r2SCAN predicts that a (001)-oriented surface of ZrCo2Si2 (zirconium cobalt silicide) (Pbcm) has a γ_surf of 1.84 J/m^2. r2SCAN predicts that a (11-20)-oriented surface of Ta-Mn-Al compound Ta4MnAl7 (R-3m) has a γ_surf of 1.97 J/m^2. r2SCAN predicts that a (11-20)-oriented surface of Ni3Al2Si3 (nickel aluminum silicide) (R-3m) (no spin) has a γ_surf of 1.59 J/m^2. r2SCAN+rVV10 gives a (22-1)-oriented surface of zinc titanium nitride (ZnTiN2) (Cc) (remark: may be polar) a γ_surf of 2.04 J/m^2.